{"formula": "hexagonal NbReSe4", "sg": "No. 187", "xc": "PBE+D3(BJ)", "density of states within about 0.2 eV of the Fermi level [states/eV per atom]": 0.787}
{"formula": "face-centered tetragonal indium metal", "xc": "DFT (LDA)", "density of states within about 0.2 eV of the Fermi level [states/eV per atom]": 0.462, "elastic constant C11 [GPa]": 47.24, "elastic constant C12 [GPa]": 49.51, "elastic constant C13 [GPa]": 48.82, "elastic constant C33 [GPa]": 47.25, "elastic constant C44 [GPa]": 10.77, "experiment": "C11 = 44.5 GPa (single crystal, 293 K), C12 = 40 GPa (single crystal), C13 = 40.5 GPa (single crystal, 293 K), C33 = 44.4 GPa (single crystal, 293 K), C44 = 6.55 GPa (single crystal, 293 K)"}
{"formula": "1T-TaSe2", "sg": "P-3m1", "case": "-2.25% biaxial strain in the (0001) plane", "xc": "r²SCAN+rVV10", "density of states within about 0.2 eV of the Fermi level [states/eV per atom]": 0.459, "mean Fermi velocity [10⁵ m/s]": 5.837, "energy relative to the unstrained cell [meV/atom]": 12.76, "mean in-plane stress, positive in tension [GPa]": -4.052}
{"formula": "tetragonal In2Al", "sg": "No. 139", "xc": "DFT-PBEsol", "density of states within about 0.2 eV of the Fermi level [states/eV per atom]": 0.478}
{"formula": "cubic Ni2ReSn", "sg": "No. 225", "case": "lattice parameters set to Ni2MnSn values", "xc": "DFT-PBE", "density of states within about 0.2 eV of the Fermi level [states/eV per atom]": 0.988, "mean Fermi velocity [10⁵ m/s]": 2.403, "spin polarisation near the Fermi level [%]": -11.69, "largest spin moment on one atom [μB]": 1.041}
{"formula": "tetragonal LaPd2Ge2", "sg": "No. 139", "case": "at 8 GPa", "xc": "DFT (r2SCAN)", "density of states within about 0.2 eV of the Fermi level [states/eV per atom]": 0.484}
{"formula": "hexagonal molybdenum mononitride", "sg": "No. 194", "case": "+2% biaxial strain in (0001), no Poisson relaxation", "xc": "DFT-PBE", "density of states within about 0.2 eV of the Fermi level [states/eV per atom]": 0.434, "energy relative to the unstrained cell [meV/atom]": 18.55, "mean in-plane stress, positive in tension [GPa]": 14.54}
{"formula": "CdFeOS", "sg": "R3m", "case": "-0.5% uniaxial strain along [0001]", "xc": "optB88-vdW", "remark": "doubtful: the average over energy may be far from the value at the Fermi level itself, and can even change the other way", "density of states within about 0.2 eV of the Fermi level [states/eV per atom]": 0.695}
{"formula": "YSc3As4", "sg": "R-3m", "xc": "optB88-vdW", "density of states within about 0.2 eV of the Fermi level [states/eV per atom]": 0.126}
{"formula": "cubic ZnAg2Ge", "sg": "No. 225", "xc": "PW91", "density of states within about 0.2 eV of the Fermi level [states/eV per atom]": 0.322, "mean Fermi velocity [10⁵ m/s]": 10.05}
{"formula": "tetragonal MnNiZn2", "sg": "No. 123", "xc": "DFT-PBEsol", "density of states within about 0.2 eV of the Fermi level [states/eV per atom]": 0.601, "mean Fermi velocity [10⁵ m/s]": 4.113, "spin polarisation near the Fermi level [%]": -35.86, "largest spin moment on one atom [μB]": 2.622}
{"formula": "HfTi4N5", "sg": "Immm", "case": "at 8 GPa", "xc": "DFT-PBE", "density of states within about 0.2 eV of the Fermi level [states/eV per atom]": 0.399}